DFT results

With r2SCAN, we obtain for interstitial H at the coincidence interface of B20 CoSi(001) with Ti-terminated TiN(111) (one solute atom per 1.15 nm², matched at 6:15 surface cells, rotated by 0°, TiN strained by 1.5% and -2.4%) (remark: not checked against measurements; an idealized interface, with no sites tried inside the TiN; the host has moments that may be an artifact; the interface was relaxed in a higher electronic state) a segregation energy from an interstitial site in bulk CoSi (negative if bound) (most stable site) of -1.07 eV.

With PBEsol, we obtain for interstitial C at the coincidence interface of B20 CoSi(001) with Ta-terminated WC-type TaN(0001) (area per solute 1.54 nm², supercell with 8:21 surface cells, rotation angle 0°, in-plane strains in TaN of -0.5% and -1.5%) (remark: not checked against measurements; an idealized interface, with no sites tried inside the TaN; the interface was relaxed in a higher electronic state) a segregation energy from an interstitial site in bulk CoSi (negative if bound) (most stable site) of -3.83 eV.